Calculated properties

| formula | space group | case | theory | remark | Be 1s core-level binding energy shift relative to substitutional Be on the Ga site in charge state -1 [eV] |
|---|---|---|---|---|---|
| β-Ga$_2$O$_3$ | C2/m, monoclinic | Be dopant on a Ga site adjacent to a missing O atom, charge +1, on the O site with 3 Ga at 1.84 to 1.94 Å and the Ga site with 4 O at 1.84 to 1.87 Å, atom: Be with 3 O at 1.56 to 1.58 Å, part of the defect | PBEsol ΔSCF on r2SCAN geometries | such values missed their lab check, which had only other elements | 0.80 |